First-principles data

Crystal  Symmetry  Method  Result  observed
orthorhombic IrDySi  Pnma  r2SCAN meta-GGA  density ρ 11.92 g/cm3; energy above the convex hull of competing phases -23 meV per atom; electronic density of states at the Fermi level N(EF) 0.34 per eV per atom  -
monoclinic Ta3OsLu12O28  C2  r2SCAN meta-GGA  density ρ 9.77 g/cm3; energy above the convex hull of competing phases 10 meV per atom; cohesive energy Ec 7.22 eV/atom  -
rhombohedral Zr4HoNd3O14  R-3m  r2SCAN meta-GGA  density ρ 6.53 g/cm3; energy above the convex hull of competing phases 19 meV per atom  -
monoclinic BiBaO3  C2/m  r2SCAN meta-GGA  density ρ 7.90 g/cm3; energy above the convex hull of competing phases -21 meV per atom; cohesive energy Ec 4.56 eV/atom  BiBaO3 (orthorhombic): density 7.88 g/cm³
double perovskite TaNdSr2O6  -  r2SCAN meta-GGA  density ρ 6.70 g/cm3; energy above the convex hull of competing phases -8 meV per atom  -
FeSbS  P21/c  r2SCAN+rVV10  density ρ 7.13 g/cm3; energy above the convex hull of competing phases 59 meV per atom; cohesive energy Ec 3.89 eV/atom  density 6.72 g/cm³ (gudmundite)
cubic NbCu7La8O24  Pm-3m  r2SCAN+U  density ρ 7.19 g/cm3; energy above the convex hull of competing phases 84 meV per atom; electronic density of states at the Fermi level N(EF) 0.05 per eV per atom  -
monoclinic GaLaSe2  P2_1/m  r2SCAN meta-GGA  density ρ 6.08 g/cm3; energy above the convex hull of competing phases 69 meV per atom; cohesive energy Ec 4.53 eV/atom  -